Calculated properties

GaN, F_i-P_N associate, charge state +3, C1 symmetry by PBEsol at r²SCAN's lattice (remark: the structure may be metastable in r2SCAN) -> bond length P-N (the shortest at the defect) 1.726 Å, bond length F-Ga (the shortest at the defect) 1.940 Å